Simulation summary

Task: estimate the LDA result for trigonal H2As2ZrO6 in P-3m1.
Answer: E_f -1.7 eV/atom

Task: estimate the MACE-MPA-0 (machine-learned potential) result for orthorhombic CdHg2ZnTe4 in Pmm2.
Answer: E_f -0.3 eV/atom

Q: What does HSE06 give for tetragonal Cu5Ni in P4/mmm?
A: The E_f is 0.0 eV/atom.

Task: estimate the r2SCAN result for tetragonal CrRh2Sn in I4/mmm.
Answer: E_f -0.4 eV/atom